Calculated properties

- Ag2MgSiTe4 (I-42m): HSE06 hybrid DFT κph(300 K) along a from HSE06 Boltzmann transport calculations 1.52 W/m·K, κ_lat along the b axis at 300 K from the phonon Boltzmann equation in HSE06 1.52 W/m·K, κL along c at 300 K (HSE06, phonon BTE) 1.17 W/m·K, phonon mean-free-path at a normalised accumulated thermal conductivity of 0.5 at 300 K (Peierls–Boltzmann equation, HSE06) 44.1 nm, HSE06-BTE average κ_lat at 300 K with no isotope scattering 1.43 W/m·K, 4ph share of the total scattering rate of heat-carrying phonons at 300 K (HSE06 phonon BTE) 24.0 %
- monazite-type LaAsO4 (P21/c): HSE06 hybrid DFT κph(300 K) along a from HSE06 Boltzmann transport calculations 2.76 W/m·K, κ_lat along the b axis at 300 K from the phonon Boltzmann equation in HSE06 2.34 W/m·K, κL along c at 300 K (HSE06, phonon BTE) 2.55 W/m·K, phonon mean-free-path at a normalised accumulated thermal conductivity of 0.5 at 300 K (Peierls–Boltzmann equation, HSE06) 12.4 nm, HSE06-BTE average κ_lat at 300 K with no isotope scattering 2.46 W/m·K, 4ph share of the total scattering rate of heat-carrying phonons at 300 K (HSE06 phonon BTE) 9.8 %
- defect chalcopyrite MnGa2S4: HSE06 hybrid DFT (remark: without scattering by spins) κph(300 K) along a from HSE06 Boltzmann transport calculations 10.28 W/m·K, κ_lat along the b axis at 300 K from the phonon Boltzmann equation in HSE06 10.28 W/m·K, κL along c at 300 K (HSE06, phonon BTE) 14.79 W/m·K, HSE06-BTE average κ_lat at 300 K with no isotope scattering 11.92 W/m·K, phonon thermal conductivity in the direction of highest conductivity at 300 K from HSE06 Boltzmann transport calculations 14.79 W/m·K
- Cu2MgSiSe2S2 (C2): HSE06 hybrid DFT κph(300 K) along a from HSE06 Boltzmann transport calculations 4.21 W/m·K, κ_lat along the b axis at 300 K from the phonon Boltzmann equation in HSE06 4.16 W/m·K, κL along c at 300 K (HSE06, phonon BTE) 4.42 W/m·K, phonon mean-free-path at a normalised accumulated thermal conductivity of 0.5 at 300 K (Peierls–Boltzmann equation, HSE06) 120.2 nm, HSE06-BTE average κ_lat at 300 K with no isotope scattering 4.22 W/m·K, 4ph share of the total scattering rate of heat-carrying phonons at 300 K (HSE06 phonon BTE) 12.3 %
- Ca3TaN3 (Cmcm): HSE06 hybrid DFT κph(300 K) along a from HSE06 Boltzmann transport calculations 4.57 W/m·K, κ_lat along the b axis at 300 K from the phonon Boltzmann equation in HSE06 5.42 W/m·K, κL along c at 300 K (HSE06, phonon BTE) 6.36 W/m·K, phonon mean-free-path at a normalised accumulated thermal conductivity of 0.5 at 300 K (Peierls–Boltzmann equation, HSE06) 32.4 nm, HSE06-BTE average κ_lat at 300 K with no isotope scattering 5.47 W/m·K, 4ph share of the total scattering rate of heat-carrying phonons at 300 K (HSE06 phonon BTE) 9.6 %
- ZnGaAsS (R3m): HSE06 hybrid DFT κph(300 K) along a from HSE06 Boltzmann transport calculations 20.16 W/m·K, κ_lat along the b axis at 300 K from the phonon Boltzmann equation in HSE06 20.16 W/m·K, κL along c at 300 K (HSE06, phonon BTE) 19.70 W/m·K, phonon mean-free-path at a normalised accumulated thermal conductivity of 0.5 at 300 K (Peierls–Boltzmann equation, HSE06) 204.4 nm, HSE06-BTE average κ_lat at 300 K with no isotope scattering 20.56 W/m·K, 4ph share of the total scattering rate of heat-carrying phonons at 300 K (HSE06 phonon BTE) 9.5 %
- Mg3(BO3)2 (Pnnm): HSE06 hybrid DFT κph(300 K) along a from HSE06 Boltzmann transport calculations 11.98 W/m·K, κ_lat along the b axis at 300 K from the phonon Boltzmann equation in HSE06 10.63 W/m·K, κL along c at 300 K (HSE06, phonon BTE) 8.94 W/m·K, phonon mean-free-path at a normalised accumulated thermal conductivity of 0.5 at 300 K (Peierls–Boltzmann equation, HSE06) 22.4 nm, HSE06-BTE average κ_lat at 300 K with no isotope scattering 10.79 W/m·K, 4ph share of the total scattering rate of heat-carrying phonons at 300 K (HSE06 phonon BTE) 5.5 %
- La2O2(SO4) (C2/c): HSE06 hybrid DFT κph(300 K) along a from HSE06 Boltzmann transport calculations 2.13 W/m·K, κ_lat along the b axis at 300 K from the phonon Boltzmann equation in HSE06 3.74 W/m·K, κL along c at 300 K (HSE06, phonon BTE) 3.65 W/m·K, phonon mean-free-path at a normalised accumulated thermal conductivity of 0.5 at 300 K (Peierls–Boltzmann equation, HSE06) 11.4 nm, HSE06-BTE average κ_lat at 300 K with no isotope scattering 3.12 W/m·K, 4ph share of the total scattering rate of heat-carrying phonons at 300 K (HSE06 phonon BTE) 12.8 %
- orthorhombic Sr2Ge (Pnma): HSE06 hybrid DFT κph(300 K) along a from HSE06 Boltzmann transport calculations 1.14 W/m·K, κ_lat along the b axis at 300 K from the phonon Boltzmann equation in HSE06 1.20 W/m·K, κL along c at 300 K (HSE06, phonon BTE) 1.24 W/m·K, phonon mean-free-path at a normalised accumulated thermal conductivity of 0.5 at 300 K (Peierls–Boltzmann equation, HSE06) 9.5 nm, HSE06-BTE average κ_lat at 300 K with no isotope scattering 1.20 W/m·K, 4ph share of the total scattering rate of heat-carrying phonons at 300 K (HSE06 phonon BTE) 8.7 %
- Mg3SeS2 (Cc): HSE06 hybrid DFT κph(300 K) along a from HSE06 Boltzmann transport calculations 13.79 W/m·K, κ_lat along the b axis at 300 K from the phonon Boltzmann equation in HSE06 11.67 W/m·K, κL along c at 300 K (HSE06, phonon BTE) 13.85 W/m·K, phonon mean-free-path at a normalised accumulated thermal conductivity of 0.5 at 300 K (Peierls–Boltzmann equation, HSE06) 101.0 nm, HSE06-BTE average κ_lat at 300 K with no isotope scattering 13.58 W/m·K, 4ph share of the total scattering rate of heat-carrying phonons at 300 K (HSE06 phonon BTE) 8.5 %
- Mn2VO5 (C2/c): HSE06 hybrid DFT (remark: without scattering by spins) κph(300 K) along a from HSE06 Boltzmann transport calculations 3.38 W/m·K, κ_lat along the b axis at 300 K from the phonon Boltzmann equation in HSE06 2.27 W/m·K, κL along c at 300 K (HSE06, phonon BTE) 2.37 W/m·K, HSE06-BTE average κ_lat at 300 K with no isotope scattering 2.55 W/m·K, phonon thermal conductivity in the direction of highest conductivity at 300 K from HSE06 Boltzmann transport calculations 3.38 W/m·K
- orthorhombic LaScO3 (Pnma): HSE06 hybrid DFT κph(300 K) along a from HSE06 Boltzmann transport calculations 4.57 W/m·K, κ_lat along the b axis at 300 K from the phonon Boltzmann equation in HSE06 5.08 W/m·K, κL along c at 300 K (HSE06, phonon BTE) 5.40 W/m·K, phonon mean-free-path at a normalised accumulated thermal conductivity of 0.5 at 300 K (Peierls–Boltzmann equation, HSE06) 68.6 nm, HSE06-BTE average κ_lat at 300 K with no isotope scattering 5.03 W/m·K, 4ph share of the total scattering rate of heat-carrying phonons at 300 K (HSE06 phonon BTE) 9.0 %